1. Bi2STeF2 in P3m1, #156: optPBE-vdW softest optical mode frequency at q = 0 (negative if unstable) 19.41 1/cm
2. PdNiSn4 in R-3m: r²SCAN softest optical mode frequency at q = 0 (negative if unstable) 62.61 1/cm
3. Co3Al2Ge2 in Immm, +1% biaxial strain in the (100) plane, other dimensions held: r²SCAN softest optical mode frequency at q = 0 (negative if unstable) 105.9 1/cm
4. AgSn2 in Fm-3m, #225, constrained to the CuSn2 lattice: PET-OMat-S (machine-learned potential) softest optical mode frequency at q = 0 (negative if unstable) 108.9 1/cm
5. Mg4HfGe3O12 in P-1, #2: GGA-PBEsol softest optical mode frequency at q = 0 (negative if unstable) -65.22 1/cm, relative permittivity ε_r (electronic contribution, averaged over directions) 4.182, n_avg (long-wavelength limit, mean over directions) 2.045
6. Cd3HgS2Te2 in P3m1, #156, uniaxial strain ∥ [0001]: +2%: r²SCAN softest optical mode frequency at q = 0 (negative if unstable) 19.58 1/cm
7. Cu4SnGeS6 in Cm, #8: GGA-PBEsol softest optical mode frequency at q = 0 (negative if unstable) 59.30 1/cm
8. SiSnGe2O8 in Imm2, #44: PET-MAD-S 1.6 (machine-learned potential) softest optical mode frequency at q = 0 (negative if unstable) 139.5 1/cm, isotropic average of the lattice thermal conductivity tensor at 300 K 19.09 W m-1 K-1, mean κ_lat of the monoisotopic crystal at T = 300 K 19.78 W m-1 K-1